DFT results

When a Ge interstitial in c-Si (spin state with total moment 0 μB for defect charge 0 and 1 μB for defect charge -1) is calculated with HISS (remark: this method missed its lab check), the (-/0) defect level above the top of the valence band is 1.39 eV and the (-/0) defect level below the bottom of the conduction band is 0.03 eV.
When interstitial Ir in monoclinic HfO2 in P21/c (net spin 1 μB at charge +2 and 0 μB at charge +1) is calculated with HISS (remark: this method missed its lab check), the (+/2+) defect level above the top of the valence band is 3.01 eV and the (+/2+) defect level below the bottom of the conduction band is 3.56 eV.
We ran r2SCAN+rVV10 with spin–orbit coupling on an adatom of O on free-standing monolayer SnS (puckered) (remark: one charge is never the lowest in HSE06 (negative U); an unsure charge correction; such values missed their lab check) and found that its (+/2+) defect level above the top of the valence band is -0.27 eV, its (+/2+) defect level below the bottom of the conduction band is 2.05 eV, its defect level ε(+2/+1) with respect to the vacuum level is -5.23 eV, its (2-/-) defect level above the top of the valence band is 1.08 eV, its (2-/-) defect level below the bottom of the conduction band is 0.71 eV and its defect level ε(-1/-2) with respect to the vacuum level is -3.89 eV.
When a B interstitial in 2H-MoS₂ is calculated with G0W0@r2SCAN + r2SCAN+rVV10 relaxation energies (remark: a lower state may be missing; not converged with the cell's size; not checked against measurements), the (-/+) defect level above the top of the valence band is 0.64 eV.
When Cu on Al's site in α-Al2O3 in R-3c is calculated with r2SCAN with HSE06 band edges (remark: less sure for a partly filled d or f shell; the carriers may be the host's own; a charge may not be stable; the host's gap may be too narrow; this method missed its lab check), the (+/2+) defect level above the top of the valence band is 0.58 eV and the (+/2+) defect level below the bottom of the conduction band is 7.53 eV.
When Li on Zn's site in ZnInGaO4 in R3m is calculated with DD-RSH-CAM (remark: the host's gap may be too wide; this method missed its lab check), the (2+/3+) defect level above the top of the valence band is 0.82 eV and the (2+/3+) defect level below the bottom of the conduction band is 3.64 eV.
We ran G0W0@r2SCAN + r2SCAN relaxation energies on a substitutional P impurity at the Nb site in ferroelectric LiNbO₃ (remark: the host's gap is unsure; the carriers probably lie mostly on the host's atoms; not converged with the cell's size; not checked against measurements) and found that its (2+/4+) defect level above the top of the valence band is 1.57 eV and its (0/2+) defect level above the top of the valence band is 1.74 eV.
When a substitutional Gd impurity at the Si site in zincblende Ge₀.₅Si₀.₅ in F-43m, no. 216 is calculated with DD-RSH-CAM (remark: not converged with the cell's size; a charge may not be stable; this method missed its lab check; 4f levels left out), the (0/+) defect level above the top of the valence band is 0.31 eV, the (0/+) defect level below the bottom of the conduction band is 0.70 eV, the (-/0) defect level above the top of the valence band is 0.39 eV and the (-/0) defect level below the bottom of the conduction band is 0.62 eV.
We ran HSE06 on interstitial Ti in ZrO2 in Pca21 (remark: a lower state may be missing; less sure for a partly filled d or f shell; the host's gap may be too narrow; this method missed its lab check) and found that its (3+/4+) defect level above the top of the valence band is 2.77 eV, its (3+/4+) defect level below the bottom of the conduction band is 2.76 eV, its (2+/3+) defect level above the top of the valence band is 3.48 eV and its (2+/3+) defect level below the bottom of the conduction band is 2.05 eV.
We ran r2SCAN+rVV10 with spin–orbit coupling on a vacancy of Se beside a vacancy of Se in the same plane in free-standing monolayer SnSe (puckered) (remark: one charge is never the lowest in HSE06 (negative U); such values missed their lab check) and found that its (-/0) defect level above the top of the valence band is 0.98 eV, its (-/0) defect level below the bottom of the conduction band is 0.32 eV and its defect level ε(0/-1) with respect to the vacuum level is -3.66 eV.
When a substitutional Y impurity at the Si site in beta-Si₃N₄ (lowest-energy structure taken separately for each charge) is calculated with DD-r2SCAN (remark: not checked against measurements), the (-/0) defect level above the top of the valence band is 1.21 eV, the d(E_T − E_V)/dp, 0/-1 level is 0 meV/GPa and the pressure coefficient of E_C − ε(0/-1) is 14 meV/GPa.
When C on In's site in free-standing monolayer InSe is calculated with dielectric-dependent range-separated hybrid r2SCAN (remark: such values missed their lab check), the (0/+) defect level above the top of the valence band is 1.50 eV, the (0/+) defect level below the bottom of the conduction band is 1.67 eV, the defect level ε(+1/0) with respect to the vacuum level is -5.44 eV, the (-/0) defect level above the top of the valence band is 2.47 eV, the (-/0) defect level below the bottom of the conduction band is 0.71 eV and the defect level ε(0/-1) with respect to the vacuum level is -4.48 eV.